With SevenNet-0 (machine-learned potential), we obtain for RuCoAgAl [F-43m, #216] a lowest optical phonon at the zone centre (negative if imaginary) of 82.22 cm⁻¹.
Calculations on MnCuTe2 [P-3m1] with RPBE yield a lowest optical phonon at the zone centre (negative if imaginary) of 96.61 cm⁻¹.
With PET-OMAD-S+D3(BJ) (machine-learned potential), we obtain for wurtzite gallium antimonide [P63mc, #186] (under biaxial strain of +1% in the (0001) plane) a lowest optical phonon at the zone centre (negative if imaginary) of 37.00 cm⁻¹.
With PBEsol, we obtain for TlNaI2 [P4/mmm, #123] (with the lattice vectors of TlInI2) a lowest optical phonon at the zone centre (negative if imaginary) of 15.37 cm⁻¹.
Calculations on calcium orthogermanate [Pbam, #55] with MACE-MPA-0 (machine-learned potential) yield a lowest optical phonon at the zone centre (negative if imaginary) of -46.18 cm⁻¹.
With SevenNet-0 (machine-learned potential), we obtain for YHF2 [P4/mmm, #123] a lowest optical phonon at the zone centre (negative if imaginary) of 92.44 cm⁻¹.
With GFN1-xTB (tight binding), we obtain for ordered Ge0.25Si0.75 [P2/m, #10] a lowest optical phonon at the zone centre (negative if imaginary) of 67.77 cm⁻¹.
With r2SCAN, we obtain for Mn3RhN [Pm-3m, #221] (external pressure of 12 GPa) a lowest optical phonon at the zone centre (negative if imaginary) of -174.3 cm⁻¹.
Calculations on iridium diselenide [P-3m1, #164] with PBE+D3(BJ) yield a lowest optical phonon at the zone centre (negative if imaginary) of 151.9 cm⁻¹.
Calculations on TiPbCSn [P3m1, #156] with MACE-MPA-0 (machine-learned potential) yield a lowest optical phonon at the zone centre (negative if imaginary) of -32.50 cm⁻¹.
With PBE, we obtain for ScInAl2N4 [I-4] (+1% biaxial strain in the (001) plane) a lowest optical phonon at the zone centre (negative if imaginary) of 187.4 cm⁻¹, a mean electronic relative permittivity of 6.042, a long-wavelength refractive index (mean over directions) of 2.458 and a birefringence (extraordinary less ordinary index) of -0.058.
Calculations on lithium gallium telluride [R-3m, #166] with PBEsol yield a lowest optical phonon at the zone centre (negative if imaginary) of 50.56 cm⁻¹.
Calculations on γ-MoC [P-6m2] (+1% uniaxial strain along [0001], other dimensions held) with MACE-MPA-0 (machine-learned potential) yield a lowest optical phonon at the zone centre (negative if imaginary) of 436.4 cm⁻¹.
Calculations on CdHgSTe [P3m1, #156] with SevenNet-l3i5 (machine-learned potential) yield a lowest optical phonon at the zone centre (negative if imaginary) of 24.60 cm⁻¹.
Calculations on Pt3Cd4 [C2/m] with PET-OMat-S (machine-learned potential) yield a lowest optical phonon at the zone centre (negative if imaginary) of 43.03 cm⁻¹.
Calculations on TaSbSe5 [I4mm, #107] with MACE-MPA-0 (machine-learned potential) yield a lowest optical phonon at the zone centre (negative if imaginary) of -39.84 cm⁻¹.
With PET-MAD-S 1.6 (machine-learned potential), we obtain for AlGa2SbAs2 [P3m1, #156] a lowest optical phonon at the zone centre (negative if imaginary) of 51.41 cm⁻¹.
Calculations on InGaAl2Se6 [P-3m1, #164] with PBEsol yield a lowest optical phonon at the zone centre (negative if imaginary) of 27.71 cm⁻¹.
Calculations on indium monotelluride [C2/m, #12] with PBE+D3(BJ) yield a lowest optical phonon at the zone centre (negative if imaginary) of 42.04 cm⁻¹.
Calculations on HfTiNb2N4 [P2/m, #10] with PET-OMat-S (machine-learned potential) yield a lowest optical phonon at the zone centre (negative if imaginary) of -189.0 cm⁻¹.
Calculations on Pt2Co2SiGe3 [Pm, #6] with PET-OMat-S (machine-learned potential) yield a lowest optical phonon at the zone centre (negative if imaginary) of 75.28 cm⁻¹.
With PBEsol, we obtain for TiPtSi [Pnma, #62] (under biaxial strain of +2% in the (010) plane) a lowest optical phonon at the zone centre (negative if imaginary) of 76.77 cm⁻¹.
Calculations on FeCoNi6 [P4/mmm] with MEAM (force field) yield a lowest optical phonon at the zone centre (negative if imaginary) of 145.5 cm⁻¹.
Calculations on cubic perovskite cesium magnesium fluoride (under biaxial strain of +1.6% in the (001) plane) with PBEsol yield a lowest optical phonon at the zone centre (negative if imaginary) of 144.9 cm⁻¹, a mean electronic relative permittivity of 2.476, a long-wavelength refractive index (mean over directions) of 1.574 and a birefringence (extraordinary less ordinary index) of 0.000.